| formula | symmetry | system | expt. | theory | remark | result |
|---|---|---|---|---|---|---|
| tetragonal MoGeSi | I4mm | +0.75% equibiaxial strain in (001) | - | PET-OMat-S (machine-learned potential) | - | E_strained − E_unstrained 1.998 meV/atom; mean biaxial stress (tension positive) 2.938 GPa |
| YGaN2 | P3m1 | - | - | PET-OMat-S (machine-learned potential) | - | elastic constant C44 27.42 GPa; Poisson's ratio (Hill) 0.375; longitudinal acoustic velocity (polycrystalline average) 5.674 km s⁻¹; shear sound speed (polycrystalline) 2.536 km s⁻¹; Debye temperature derived from elastic moduli 344.1 K |
| cubic GdLaNi4 | F-43m | constrained to the GdLaPt4 lattice | - | DFT-PBEsol | - | average nearest-neighbor distance ⟨dNN⟩ 2.830 Å; mean distance between the nickel site and the 6 closest atoms 2.716 Å |
| monoclinic W3NbO8 | P2/m | - | - | DFT-r2SCAN | - | electronic density of states near the Fermi level (within about 0.4 eV) 0.375 states/eV per atom |
| trigonal CsRbHfF6 | P3m1 | uniaxial ε_[11-20] = +3%, ε⊥ = 0 | - | HSE06@PBE | - | computed band gap Eg 9.07 eV |
| trigonal S | P3_121 | - | S (amorphous, glassy): Poisson's ratio 0.379 (273 K) | PET-OMAD-S+D3(BJ) (machine-learned potential) | doubtful: it relaxed to a cell whose proportions differ from the given one's by over 8% | elastic constant C44 26.99 GPa; Poisson's ratio (Hill) 0.307 |
| orthorhombic Cu6GeGa | Pmm2 | - | - | DFT-PBEsol | - | enthalpy of formation -0.08 eV/atom |
| orthorhombic YSnGe | Cmcm | constrained to the YAlGe lattice | - | vdW-DF-cx | - | computed band gap Eg 0.00 eV |
| cubic MgCd3 | Pm-3m | - | - | DFT-PBEsol | - | density 7.296 g cm⁻³; average nearest-neighbor distance ⟨dNN⟩ 3.076 Å; length of lattice vector a 4.349 Å; mean distance between the magnesium site and the 12 closest atoms 3.076 Å |
| rhombohedral Ca3YFeO6 | R-3c | - | - | DFT-r2SCAN | - | maximum local spin moment 4.040 μB |
| hexagonal VSe | P6_3/mmc | constrained to the NiSe lattice | - | DFT-PBEsol | - | electronic density of states near the Fermi level (within about 0.2 eV) 1.064 states/eV per atom; spin polarization ratio near the Fermi energy 4.92 %; maximum local spin moment 0.989 μB |
| TaVSe5 | I4mm | at 3 GPa | - | PET-OMAD-S (machine-learned potential) | - | volume 33.1 Å³/atom |
| trigonal HfSnSe4 | P-3m1 | - | - | r2SCAN+rVV10 | - | directionally averaged hole effective mass (harmonic mean) 0.524 m₀ |
| GaBP2 | P3m1 | - | - | PBE+D3 | - | enthalpy of formation -0.17 eV/atom |
| tetragonal TiTaCo6 | P4/mmm | - | - | SevenNet-0 (machine-learned potential) | - | Hill-averaged shear modulus GH 59.64 GPa; isotropic Young's modulus in the Voigt–Reuss–Hill (VRH) scheme 162.6 GPa; elastic constant C11 240.5 GPa; elastic constant C12 176.3 GPa; elastic constant C13 177.8 GPa; elastic constant C33 234.0 GPa |
| trigonal Lu2ScIn9 | P-3m1 | -2.4% equibiaxial strain in (11-20) | - | WC | - | electronic density of states near the Fermi level (within about 0.4 eV) 0.438 states/eV per atom |
| monoclinic GeSiO4 | P2 | - | - | PBEsol0 | - | computed smallest direct gap 6.835 eV |
| tetragonal InCuO | P-42m | - | - | DFT-HSE06 | - | computed band gap Eg 0.00 eV |
| monoclinic HfMo3N4 | C2/m | - | - | MACE-MPA-0 (machine-learned potential) | - | bulk elastic modulus 331 GPa |
| VNbS4 | - | atomically thin sheet | - | DFT (LDA) | - | length of lattice vector a 3.190 Å; unit cell dimension b 5.522 Å; average nearest-neighbor distance ⟨dNN⟩ 2.351 Å; thickness excluding van der Waals radii 3.087 Å |
| Nb2SC | Imm2 | - | - | PW91 | doubtful: it includes the strain energy of another functional's geometry | enthalpy of formation -0.69 eV/atom |
| B2 CoAl | Pm-3m | uniaxially strained by +1% along [111] | - | EAM (force field) | without LO-TO splitting | highest Γ-point phonon frequency 375 1/cm |
| Zr3SSe5 | - | sheet | - | DFT (LDA) | doubtful | E_vac − E_VBM 5.78 eV |
| WS2 | P63/mmc | -1.2% biaxial strain in the (0001) plane | - | GFN1-xTB (tight binding) | - | lowest zone-center optical phonon frequency (negative if imaginary) 23.12 1/cm |
| orthorhombic PbO | Pmn2_1 | +0.75% equibiaxial strain in (010) | - | DFT (LDA) | doubtful | E_strained − E_unstrained 0.961 meV/atom; mean biaxial stress (tension positive) 1.196 GPa |
| monoclinic PtPd2NiSi4 | Pm | pressurized to 3 GPa | - | DFT-PBEsol | - | longest Pd–neighbour distance in the first coordination sphere 2.827 Å; relative volume change -1.602 % |
| AgScTe2 | P-4m2 | at 1 GPa | - | PET-OMat-S (machine-learned potential) | - | volume 33.6 Å³/atom |
| tetragonal SrCaTe2 | P4/mmm | - | - | DFT-r2SCAN | - | bulk elastic modulus 37 GPa |
| hexagonal TiSiC2 | P6_3mc | - | - | DFT-PBEsol | - | lowest zone-center optical phonon frequency (negative if imaginary) 75.65 1/cm |
| tetragonal Cd2HgS3 | I-4m2 | -2% equibiaxial strain in (001) | - | PET-OMat-S+D3(BJ) (machine-learned potential) | - | volume 25.2 Å³/atom |
| orthorhombic Hf2ZrTiO8 | C222 | +3.6% equibiaxial strain in (001) | - | r2SCAN+D3(BJ) | - | computed smallest direct gap 3.467 eV |
| orthorhombic WMo | Cmme | -0.8% equibiaxial strain in (001) | - | DFT-PBEsol | - | electronic density of states near the Fermi level (within about 0.2 eV) 0.547 states/eV per atom; mean biaxial stress (tension positive) -4.213 GPa |